Computed values

[rev-vdW-DF2//r2SCAN+rVV10] acetic acid adsorbed on amorphous Si3N4 with 4.3 F and 4.3 NH per nm², coverage 0.86 per nm², reacted: split into C2H3O2 (on Si) and H (on N), 1 O-H bond opened (remark: not checked against measurements; one small patch, and a learned potential made the glass; the surface is metastable, as it has a lower form; other products may be lower): reactive adsorption energy from the gas (negative if exothermic) = -0.93 eV
[RPBE-D3//r2SCAN+rVV10] ZnEt2 adsorbed on bare diamond(100), with symmetric dimers (2×1), coverage 0.99 per nm², reacted: split into ZnC2H5 (on C) and C2H5 (on C), 1 Zn-C bond opened (remark: the same calculation in r2SCAN+rVV10 missed its lab check; other products may be lower): reactive adsorption energy from the gas (negative if exothermic) = -3.81 eV
[RPBE-D3//r2SCAN+rVV10] HfCp(NMe2)3 adsorbed on Ge(100)-(2×1), with one OH and one H on each dimer, and every OH on the same side of the row, coverage 0.78 per nm², reacted: HfC11H24N3 (with H from the surface, on O) (remark: not checked against measurements; other products may be lower): reactive adsorption energy from the gas (negative if exothermic) = -2.00 eV
[HSE06-D3//r2SCAN+rVV10] CF2 adsorbed on GaN(0001), with H on three in four of the top Ga atoms, coverage 0.95 per nm², reacted: CHF2 (with H from the surface, on Ga) (remark: not checked against measurements; the slab has an unscreened polarization field; other products may be lower): reactive adsorption energy from the gas (negative if exothermic) = -2.78 eV
[RPBE-D3//r2SCAN+rVV10] iPrOH adsorbed on bare monoclinic HfO2(001), coverage 0.95 per nm², reacted: split into C3H7O (on Hf) and H (on O), 1 O-H bond opened (remark: the surface is metastable, as it has a lower form; other products may be lower): reactive adsorption energy from the gas (negative if exothermic) = -2.43 eV
[r2SCAN+rVV10] RuO4 adsorbed on bare Si0.5Ge0.5(100), with buckled dimers (p(2×2)), coverage 0.82 per nm², reacted: split into RuO (on Ge and Si), 2 × O (on Ge and Si) and O (on Si), 3 Ru-O bonds opened (remark: this method missed its lab check; one random arrangement of the alloy; other products may be lower): reactive adsorption energy from the gas (negative if exothermic) = -7.43 eV
[rev-vdW-DF2] In(CH3)3 on bare Cu(110), coverage 0.93 per nm², reacted: split into InCH3 (on Cu) and 2 × CH3 (on Cu), 2 In-C bonds opened (remark: the same calculation in r2SCAN+rVV10 missed its lab check): reactive adsorption energy from the gas (negative if exothermic) = -2.32 eV
[rev-vdW-DF2//r2SCAN+rVV10] trisilylamine adsorbed on bare wurtzite ZnO(10-10), coverage 0.75 per nm², reacted: split into Si3NH7 (on O) and 2 × H (on Zn), 2 Si-H bonds opened (remark: not checked against measurements; other products may be lower): reactive adsorption energy from the gas (negative if exothermic) = -3.22 eV
[RPBE-D3//r2SCAN+rVV10] Ti(NMe2)4 adsorbed on hydroxylated rutile SnO2(110), with 4.7 terminal OH and 4.7 bridging OH per nm², coverage 0.78 per nm², reacted: TiC8H25N4 (with H from the surface, on O) (remark: not checked against measurements; depends on the slab's thickness; other products may be lower): reactive adsorption energy from the gas (negative if exothermic) = -1.53 eV
[r2SCAN+rVV10] ZrCp(NMe2)3 adsorbed on bare TiN(111), ending in Ti, coverage 0.68 per nm², reacted: split into ZrC11H21N3 (on Ti) and 2 × H (on Ti), 3 C-H bonds opened and 1 Zr-H bond formed (remark: this method missed its lab check; the slab's magnetism is unchecked; the slab's magnetism is probably much exaggerated; other products may be lower): reactive adsorption energy from the gas (negative if exothermic) = -7.49 eV
[ωB97M-V//r2SCAN+rVV10] CF2 on clean monoclinic ZrO2(001), coverage 0.93 per nm², reacted: split into CF (on O and Zr) and F (on Zr), 1 C-F bond opened (remark: not checked against measurements; the surface is metastable, as it has a lower form; other products may be lower): reactive adsorption energy from the gas (negative if exothermic) = -4.42 eV
[HSE06-D3//r2SCAN+rVV10] Ti(OiPr)4 adsorbed on bare rutile TiO2(110), coverage 0.65 per nm², reacted: split into TiC9H21O3 (on O and Ti) and C3H7O (on Ti), 1 Ti-O bond opened (remark: not checked against measurements; depends on the slab's thickness; other products may be lower): reactive adsorption energy from the gas (negative if exothermic) = -3.65 eV
[rev-vdW-DF2] TDMAS adsorption on bare Pd(111), coverage 0.95 per nm², reacted: split into SiC6H18N3 (on Pd) and H (on Pd), 1 Si-H bond opened (remark: the same calculation in r2SCAN+rVV10 missed its lab check; other products may be lower): reactive adsorption energy from the gas (negative if exothermic) = -2.74 eV
[HSE06-D3//r2SCAN+rVV10] CF2 adsorbed on bare tetragonal SrTiO3(001), SrO-ended, coverage 0.83 per nm², reacted: split into CO (with O from the surface, on Sr), F (on Sr and Ti) and F (on Sr), 2 C-F bonds opened (remark: not checked against measurements; the real surface's reconstruction is left out; other products may be lower): reactive adsorption energy from the gas (negative if exothermic) = -4.84 eV
[rev-vdW-DF2//r2SCAN+rVV10] HCOOH adsorbed on fluorinated bixbyite In2O3(111), with 3.4 bridging F per nm², coverage 0.56 per nm², reacted: split into CHO2 (on In) and H (on O), 1 O-H bond opened (remark: not checked against measurements; other products may be lower): reactive adsorption energy from the gas (negative if exothermic) = -1.55 eV
[RPBE-D3//r2SCAN+rVV10] SiH2Cl2 adsorbed on AlN(10-10), with one F on each top Al and one H on each top N, coverage 1.08 per nm², reacted: split into SiH2FCl (with F from the surface, unbound) and Cl (on Al), 1 Si-Cl bond opened (remark: not checked against measurements; other products may be lower): reactive adsorption energy from the gas (negative if exothermic) = -0.60 eV
[RPBE-D3//r2SCAN+rVV10] SiHCl3 on an initially clean (110) surface of GaAs, coverage 0.74 per nm², reacted: split into SiHCl2 (on As) and Cl (on Ga), 1 Si-Cl bond opened (remark: the same calculation in r2SCAN+rVV10 missed its lab check; other products may be lower): reactive adsorption energy from the gas (negative if exothermic) = -1.04 eV
[HSE06-D3//r2SCAN+rVV10] Si2H6 adsorbed on Si(111)-(1×1)-Cl with monolayer Cl termination of the top Si atoms, coverage 0.87 per nm², reacted: split into SiH3 (on Si) and SiH3Cl (with Cl from the surface, unbound), 1 Si-Si bond opened (remark: not checked against measurements; other products may be lower): reactive adsorption energy from the gas (negative if exothermic) = -0.62 eV
[vdW-DF2] BCl3 adsorbed on the bare (0001) facet of Re, coverage 0.95 per nm², reacted: split into BCl2 (on Re) and Cl (on Re), 1 B-Cl bond opened (remark: the same calculation in r2SCAN+rVV10 missed its lab check; other products may be lower): reactive adsorption energy from the gas (negative if exothermic) = -1.08 eV
[r2SCAN+rVV10] BF3 adsorbed on bare Ti(0001), coverage 0.84 per nm², reacted: split into BF2 (on Ti) and F (on Ti), 1 B-F bond opened (remark: this method missed its lab check; the slab's magnetism is unchecked; the slab's magnetism is probably much exaggerated; other products may be lower): reactive adsorption energy from the gas (negative if exothermic) = -2.48 eV
[vdW-DF2] ZrCp(NMe2)3 adsorbed on bare θ-TaN(0001), ending in Ta, coverage 1.12 per nm², reacted: split into ZrC11H22N3 (on Ta) and H (on Ta), 4 Zr-C and 2 C-H bonds opened and 1 Zr-H bond formed (remark: the same calculation in r2SCAN+rVV10 missed its lab check; the surface is metastable, as it has a lower form; other products may be lower): reactive adsorption energy from the gas (negative if exothermic) = -3.83 eV
[RPBE-D3//r2SCAN+rVV10] hexafluorobutadiene adsorbed on fluorinated bixbyite Y2O3(111), with 3.1 bridging F per nm², coverage 0.52 per nm², reacted: split into C4F4 (on O and Y) and 2 × F (on Y), 2 C-F bonds opened (remark: not checked against measurements; other products may be lower): reactive adsorption energy from the gas (negative if exothermic) = -2.43 eV
[r2SCAN+rVV10] EtSH adsorbed on bare WC(0001), ending in W, coverage 1.14 per nm², reacted: split into C2H5S (on W) and H (on W), 1 S-H bond opened (remark: this method missed its lab check; other products may be lower): reactive adsorption energy from the gas (negative if exothermic) = -3.94 eV
[rev-vdW-DF2] GaMe3-adsorbed clean Ru(10-10) slab, coverage 1.09 per nm², reacted: split into GaCH3 (on Ru) and 2 × CH3 (on Ru), 2 Ga-C bonds opened (remark: the same calculation in r2SCAN+rVV10 missed its lab check; other products may be lower): reactive adsorption energy from the gas (negative if exothermic) = -3.81 eV
[vdW-DF2] MoO2Cl2 on an initially clean (110) surface of IrO2, coverage 0.83 per nm², reacted: split into MoO2Cl (on Ir and O) and Cl (on Ir), 1 Mo-Cl bond opened (remark: the same calculation in r2SCAN+rVV10 missed its lab check; the thin slab distorts; other products may be lower): reactive adsorption energy from the gas (negative if exothermic) = -3.00 eV
[RPBE-D3//r2SCAN+rVV10] hexafluorobutadiene adsorbed on bare hexagonal La2O3(0001), coverage 0.83 per nm², reacted: split into 3 × F (on La) and C4F3 (on La and O), 3 C-F bonds opened (remark: not checked against measurements; other products may be lower): reactive adsorption energy from the gas (negative if exothermic) = -4.59 eV
[r2SCAN+rVV10] SiH3(NMe2) adsorbed on bare Ni(100), coverage 1.04 per nm², reacted: split into SiC2H6N (on Ni) and 3 × H (on Ni), 3 Si-H bonds opened (remark: this method missed its lab check): reactive adsorption energy from the gas (negative if exothermic) = -4.19 eV
[rev-vdW-DF2//r2SCAN+rVV10] OH on α-cristobalite SiO2 (101) with 4.9 OCH3 per square nanometre, coverage 0.61 per nm², reacted: OH2 (with H from the surface, unbound) (remark: not checked against measurements; other products may be lower): reactive adsorption energy from the gas (negative if exothermic) = -1.41 eV
[rev-vdW-DF2//r2SCAN+rVV10] acetylacetone (enol) adsorbed on bare 4H-SiC(11-20), coverage 0.93 per nm², reacted: split into C5H7O2 (on C and Si) and H (on C), 1 O-H bond opened and 1 C-C bond formed (remark: the same calculation in r2SCAN+rVV10 missed its lab check; other products may be lower): reactive adsorption energy from the gas (negative if exothermic) = -4.92 eV
[vdW-DF2] PH3 adsorbed on bare TiC(100), coverage 0.82 per nm², reacted: split into PH2 (on C and Ti) and H (on C), 1 P-H bond opened (remark: the same calculation in r2SCAN+rVV10 missed its lab check; other products may be lower): reactive adsorption energy from the gas (negative if exothermic) = -0.75 eV
[ωB97M-V//r2SCAN+rVV10] F2 adsorbed on a free monolayer of WS2, coverage 0.72 per nm², reacted: split into 2 × F (on S), 1 F-F bond opened (remark: not checked against measurements; other products may be lower): reactive adsorption energy from the gas (negative if exothermic) = -1.43 eV